* H-covered Ge(111), reaction Ge2H6(g) + H* → GeH3* + GeH4(g) (exchange with a surface group; the molecule's Ge atom gives one of its own H atoms to the leaving group, and takes the surface's) at a surface Ge atom, surface cell area 1.25 nm²: ωB97M-V//r²SCAN+rVV10 (remark: not checked against measurements) reactant adsorption energy (negative if bound) -0.28 eV, net reaction energy including product desorption, from separated reactants to separated products -0.32 eV, reaction energy ΔE, separated reactants → adsorbed products (before desorption) -0.49 eV, product desorption energy 0.17 eV
* Ru (ruthenium metal) (P6_3/mmc), Si randomly substituted for Ru, 3.1 defects per 100 lattice sites: r²SCAN on PBEsol geometries approximate Ru share of the projected DOS at the Fermi level 100 %, approximate Si share of the projected DOS at the Fermi level 0.0 %
* Si dangling bond with two Si and one O back bonds near the interface of Si(001) with a HfO2/SiO2 stack, 0.5 Å into the Si from interface 4, the lower (001) face of Si against SiO2, total charge 0, reaction: among the atoms of Si-H + HF, a step that breaks Si-H, O-H and Hf-F and forms Si-F, Hf-H and H-H: HISS + transition-state theory with a kT/h prefactor (remark: one path at one site in one model; a more direct path may be much lower; not checked against measurements) log10 of the backward rate constant in s⁻¹, including ZPE correction, at 125 °C -21.5, log10 of the backward rate constant in s⁻¹, including ZPE correction, at 400 °C -7.2
* beta-silicon nitride, C_{N}–Ge_{Si} complex, charge -1, C1 symmetry, local vibrational mode: the only one: RPBE at r²SCAN's lattice vibrational frequency in the harmonic approximation 1189 cm⁻¹
* amorphous In-Ga-Zn-O (In:Ga:Zn = 3:1:1), O atom (bonded to 3 In and 1 Ga; 3.29 Å from the defect) at an O vacancy holding two H (charge +2; as one H on metal and a hydroxyl; the missing O was bonded to 2 In and 2 Zn; nearest metals In at 2.0 Å, Zn at 2.2 Å, In at 2.4 Å, Zn at 2.7 Å and Zn at 3.1 Å): r2SCAN (remark: such values missed their lab check; a learned potential made the glass) ¹⁷O quadrupolar coupling constant C_Q -1.33 MHz, quadrupolar asymmetry parameter ηQ 0.78
* supported Cu_2 cluster on bare GaAs(110), lowest-energy structure found, unreacted with the surface: PBEsol (remark: the same calculation in r2SCAN+rVV10 missed its lab check; an atom lies within the surface; a cluster reacted with the surface in this method) energy released per atom when isolated adatoms aggregate into the cluster (positive if exothermic) 0.55 eV, adatom detachment energy (one atom, final state an isolated adatom) 1.09 eV, formation energy per metal atom (reference: bulk metal) 1.03 eV, binding energy per atom relative to free atoms (positive = bound) 3.05 eV
* perovskite SrTiO3 supercell of 8 formula units with 1 Ti replaced by Sc and 1 H added interstitially, lowest-energy configuration found, zero stress, space group P1, pseudocubic axes with a ≤ b ≤ c: LDA (remark: the same calculation in PBEsol on the r2SCAN+rVV10 structure missed its lab check) aa component of the electronic dielectric tensor 5.80, high-frequency dielectric constant along b 5.68, ε∞ along c 5.84
* gas-phase dissociation Co(iPr-amd) → Co + iPr-amd, iPr-amd: N,N'-diisopropylacetamidinato: ωB97M-V//ωB97X-D3(BJ) (remark: not checked against measurements) bond dissociation energy (BDE) at 0 K 3.27 eV